First-principles data

Crystal & Space group & Case & Theory & Remark & Result \\
\hline
IrBi3O7 & Cmcm & N substituting for O (site 2 of 4), 1 in 28 & GGA-PBEsol & - & substitution energy 2.15 eV \\
GaCoMo & #216 & point defect Ir$_{\mathrm{Co}}$, 1 in 8 & HSE & - & substitution energy -0.89 eV \\
Zn$_2$Sn$_4$Cd$_2$O$_7$N & #1 & close pair & LDA & doubtful: it includes the strain energy of another functional's geometry & interaction energy of the pair (negative for attraction) 0.624 eV \\
NbTa$_2$Ge$_2$ & #127 & (100) facet, 10.2 Å film & HSE & - & density of states within about 0.2 eV of the Fermi level 0.344 states/eV per atom \\
SnIn$_2$CaTe$_4$ & #10 & - & BEEF-vdW & - & density of states within about 0.4 eV of the Fermi level 0.486 states/eV per atom \\
NiYLa$_2$ & #62 & point defect La$_{\mathrm{i}}^{0}$, 32-atom cell & GGA-PBEsol & - & largest shift of a host atom 0.502 Å \\
L12 Ni3Sn & Pm-3m & Ir substituting for Ni, 4.17% Ir & r2SCAN+SOC & - & density of states within about 0.4 eV of the Fermi level 0.789 states/eV per atom \\
Pd$_2$Nb & #139 & (110) facet, 7.1 Å film & HSE & - & work function 4.61 eV \\
Sn2GeS2Se4 & - & Bi substituting for Sn in a sheet, 7.14% Bi & GGA-PBEsol & - & net spin moment of the cell 1 μB; largest spin moment on one atom 0.112 μB \\
Al$_2$Y$_6$C & #225 & (111) facet, 5.5 Å film & r2SCAN+SOC & - & work function 3.67 eV \\
WSSe & #187 & point defect I$_{\mathrm{S}}$, 1 in 8 & r2SCAN+D3(BJ) & - & lattice constant a 3.254 Å; lattice constant c 13.01 Å; mean distance from the doped site to its 3 nearest neighbours 2.813 Å; change in volume per atom 3.520 % \\
IrMnCaGe$_2$ & #119 & - & rVV10 & - & density of states within about 0.2 eV of the Fermi level 0.345 states/eV per atom; spin polarisation near the Fermi level -5.41 %; largest spin moment on one atom 2.655 μB \\